DFT results

amorphous ternary oxide containing indium and zinc in a mole ratio of 1 to 1, In atom (bonded to 5 O; 3.97 Å from the defect) at an O vacancy holding two H (charge +2; as one H on metal and a hydroxyl; the missing O was bonded to 4 In; nearest metals In at 1.9 Å, In at 2.2 Å, In at 2.3 Å, In at 2.3 Å and Zn at 3.5 Å) | DFT (r2SCAN) (remark: such values missed their lab check, which had only other elements; a learned potential made the glass) | QCC C_Q for In-115 210 MHz | EFG asymmetry parameter η 0.26